First-principles data

formula, space group, functional, atomic volume [Å³ per atom]
rhombohedral KAlSnPbO6, R3, DFT-r2SCAN, 12.7